Computed values

| Crystal | Space group | Case | Theory | Remark | Result |
|---|---|---|---|---|---|
| monoclinic SnGa4Co6Ge3 | C2, monoclinic | - | HSE06 | - | electronic DOS in a window of about ±0.4 eV centered on the Fermi energy 0.334 states/eV per atom |
| PtVSe3Te | - | I incorporated on the Se sublattice (I_Se) (site 3 of 3) in a sheet, x_I = 16.7% | SCAN+rVV10 | - | electronic DOS in a window of about ±0.4 eV centered on the Fermi energy 0.266 states/eV per atom; spin polarisation near the Fermi level 23.89 %; net μ_spin per cell 2.225 Bohr magnetons; maximum atom-resolved spin moment 1.411 Bohr magnetons |
| monoclinic Zr6C4NO | C2/m, monoclinic | - | PBEsol | - | electronic DOS in a window of about ±0.4 eV centered on the Fermi energy 0.256 states/eV per atom; Voigt–Reuss–Hill shear modulus 170.7 GPa; E_VRH 412.9 GPa; maximum zone-centre phonon frequency ω_max of the modelled cell 639.5 cm^-1; mixing energy relative to Zr6C5O and Zr6N5O in the C2/m structure -17.89 meV/atom; Poisson's ratio (Hill) 0.209 |
| cubic dipotassium hexabromoosmate | - | - | PBEsol | - | electronic DOS in a window of about ±0.4 eV centered on the Fermi energy 0.454 states/eV per atom; spin polarisation near the Fermi level -62.36 %; maximum atom-resolved spin moment 1.395 Bohr magnetons |
| tetragonal AgNiMg2 | P4/mmm, tetragonal | Zn incorporated on the Ag sublattice (Zn_Ag), 1 out of 8 | r2SCAN | - | electronic DOS in a window of about ±0.4 eV centered on the Fermi energy 0.407 states/eV per atom |
| cubic InNb3 | Pm-3n, cubic | Fe incorporated on the Nb sublattice (Fe_Nb), 1 out of 24 | PBEsol | - | electronic DOS in a window of about ±0.4 eV centered on the Fermi energy 1.227 states/eV per atom; spin polarisation near the Fermi level -5.42 %; maximum atom-resolved spin moment 1.988 Bohr magnetons |
| Nb2W2Ge3Si5 | Pmm2 | neutral Ge vacancy (site 3 of 3), 24-atom cell | PBEsol | - | electronic DOS in a window of about ±0.4 eV centered on the Fermi energy 0.409 states/eV per atom |
| trigonal V8Nb3Zr | P3m1, trigonal | Hf incorporated on the vanadium sublattice (Hf_V) (site 2 of 4), 1 out of 24 | TASK | - | electronic DOS in a window of about ±0.4 eV centered on the Fermi energy 1.087 states/eV per atom |
| tetragonal Zn4YSr3 | P4/mmm, tetragonal | neutral Zn monovacancy (V_Zn) (8-fold site), 32 atoms/cell | HSE06 | - | electronic DOS in a window of about ±0.4 eV centered on the Fermi energy 0.576 states/eV per atom |
| tetragonal In12YCa3 | P4/mmm, tetragonal | neutral In monovacancy (V_In) (site 2 of 5), 32 atoms/cell | BEEF-vdW | - | electronic DOS in a window of about ±0.4 eV centered on the Fermi energy 0.495 states/eV per atom |
| MnPt4Pd3 | I4/mmm | neutral Mn vacancy, 32-atom cell | r2SCAN | - | electronic DOS in a window of about ±0.4 eV centered on the Fermi energy 1.105 states/eV per atom; spin polarisation near the Fermi level 3.09 %; net μ_spin per cell 18.4 Bohr magnetons; maximum atom-resolved spin moment 4.178 Bohr magnetons |
| BaNiGe | Pnma | Sb substituting for Ge, 1 in 8 | r2SCAN+SOC | - | electronic DOS in a window of about ±0.4 eV centered on the Fermi energy 0.552 states/eV per atom |
| monoclinic Al2Zn4Ag3 | C2/m, monoclinic | - | rev-vdW-DF2 | - | electronic DOS in a window of about ±0.4 eV centered on the Fermi energy 0.280 states/eV per atom |
| monoclinic Mo2WTaN4 | C2, monoclinic | neutral N self-interstitial (N_i), 24 atoms/cell | r2SCAN | - | electronic DOS in a window of about ±0.4 eV centered on the Fermi energy 0.378 states/eV per atom |
| tetragonal GaMo4Te4S4 | I-4m2, tetragonal | Se incorporated on the S sublattice (Se_S), 1 out of 8 | PBEsol | - | electronic DOS in a window of about ±0.4 eV centered on the Fermi energy 0.589 states/eV per atom; spin polarisation near the Fermi level -6.76 %; net μ_spin per cell 1.543 Bohr magnetons; maximum atom-resolved spin moment 0.156 Bohr magnetons |
| tetragonal Mo5Ta2Ti | I4/mmm, tetragonal | neutral Mo monovacancy (V_Mo) (next to 8 Mo), 32 atoms/cell | HISS | - | electronic DOS in a window of about ±0.4 eV centered on the Fermi energy 0.685 states/eV per atom |
| hexagonal SnLaMg | P63/mmc, hexagonal | neutral C interstitial (C_i), 36 atoms/cell | LDA | - | electronic DOS in a window of about ±0.4 eV centered on the Fermi energy 0.470 states/eV per atom |
| orthorhombic PbIr2Y5 | Fmmm, orthorhombic | neutral Ir monovacancy (V_Ir) (site 2 of 2), 32 atoms/cell | r2SCAN | - | electronic DOS in a window of about ±0.4 eV centered on the Fermi energy 0.902 states/eV per atom |
| monoclinic CuY6Se3S2 | C2/m, monoclinic | C incorporated on the S sublattice (C_S), 1 out of 8 | PBEsol | - | electronic DOS in a window of about ±0.4 eV centered on the Fermi energy 0.424 states/eV per atom |
| cubic ZnNiCoTi | F-43m, cubic | Pt incorporated on the Co sublattice (Pt_Co), 1 out of 8 | HSEsol | - | electronic DOS in a window of about ±0.4 eV centered on the Fermi energy 0.576 states/eV per atom |
| tetragonal BiAlLa6 | P4/mmm, tetragonal | - | r2SCAN+D3(BJ)+SOC | - | electronic DOS in a window of about ±0.4 eV centered on the Fermi energy 1.151 states/eV per atom |
| Sr3Rh2Zn | R-3c | La substituting for Sr, 1 in 12 | HISS | - | electronic DOS in a window of about ±0.4 eV centered on the Fermi energy 0.361 states/eV per atom |
| cubic Co4IrNb | F-43m, cubic | neutral C interstitial (C_i), 24 atoms/cell | r2SCAN | - | electronic DOS in a window of about ±0.4 eV centered on the Fermi energy 0.886 states/eV per atom; spin polarisation near the Fermi level -51.32 %; net μ_spin per cell 28.27 Bohr magnetons; maximum atom-resolved spin moment 1.967 Bohr magnetons |
| tetragonal Ir5TiMg2B2 | P4/mbm, tetragonal | Ag incorporated on the Ir sublattice (Ag_Ir) (4-fold site), 1 out of 20 | r2SCAN | - | electronic DOS in a window of about ±0.4 eV centered on the Fermi energy 0.193 states/eV per atom |
| rhombohedral Ti8C4N3O | R-3m, rhombohedral | Cl incorporated on the C sublattice (Cl_C) (site 1 of 2), 1 out of 8 | AM05 | - | electronic DOS in a window of about ±0.4 eV centered on the Fermi energy 0.375 states/eV per atom |
| tetragonal IrV | - | Cr incorporated on the Ir sublattice (Cr_Ir), 1 out of 16 | r2SCAN+rVV10 | - | electronic DOS in a window of about ±0.4 eV centered on the Fermi energy 0.915 states/eV per atom; spin polarisation near the Fermi level 7.84 %; net μ_spin per cell 4.164 Bohr magnetons; maximum atom-resolved spin moment 2.891 Bohr magnetons |
| tetragonal Fe2ThGe2 | I4/mmm, tetragonal | - | HSE06 | - | electronic DOS in a window of about ±0.4 eV centered on the Fermi energy 0.391 states/eV per atom |
| tetragonal SnAl4Pt3La2 | P-4m2, tetragonal | neutral Al antisite on the Pt site (Al_Pt) (4-fold site), 30 atoms/cell | PBEsol | - | electronic DOS in a window of about ±0.4 eV centered on the Fermi energy 0.543 states/eV per atom |
| In3Se4 | - | neutral In monovacancy (V_In) (6-fold site) in a sheet, 28 atoms/cell | HSE06 | - | electronic DOS in a window of about ±0.4 eV centered on the Fermi energy 0.062 states/eV per atom |
| A15 V3Si | Pm-3n | Ga substituting for Si, 1 in 8 | r2SCAN+SOC | - | electronic DOS in a window of about ±0.4 eV centered on the Fermi energy 1.185 states/eV per atom |
| hexagonal Al3MnY3Si2 | P-62m, hexagonal | - | r2SCAN | not the ground state | electronic DOS in a window of about ±0.4 eV centered on the Fermi energy 0.429 states/eV per atom; spin polarisation near the Fermi level -20.12 %; maximum atom-resolved spin moment 2.909 Bohr magnetons |
| tetragonal Ga2YSb | P4/mmm, tetragonal | As incorporated on the Sb sublattice (As_Sb), 1 out of 8 | HSE06 | - | electronic DOS in a window of about ±0.4 eV centered on the Fermi energy 0.308 states/eV per atom |